Computed values

r2SCAN molecular dynamics predicts that the recoil ejection of AlBr from the surface of Br-modified Al(110) (4.4 Br nm⁻² added to the bare surface) (one run with AlBr recoiling as a unit at an initial 3.15 eV along the outward normal, bound to the surface by 7 Al–Al bonds, its Al starting 2.31 Å below the uppermost atom, 0.90 nm² supercell at 0 K) has a change in AlBr height from 0 to 23.21 fs of 0.54 Å, a change in AlBr height from 0 to 46.58 fs of 1.04 Å, a change in AlBr height from 0 to 73.85 fs of 1.53 Å, a change in AlBr height from 0 to 105.02 fs of 2.01 Å, a change in AlBr height from 0 to 147.87 fs of 2.53 Å and a change in AlBr height from 0 to 202.41 fs of 3.02 Å.